Simulation summary

crystal, case, functional, remark, Hf-177 isotropic HFCC [MHz], axial hyperfine constant b of hafnium-177 with A∥ = a + 2b [MHz]
monoclinic hafnium(IV) oxide, "Ta in an interstitial position, charge -2, spin 1/2, about C1 symmetry, nucleus: Hf with 7 O at 2.11 to 2.27 Å, 3.23 Å from the atom with the most spin", r2SCAN on HSE06 geometries, "hardly checked against measurements for such a metal; this charge is never the stable one; the orbital term is left out, and may be large; the isotropic part lacks core polarization", 0.30, 3.88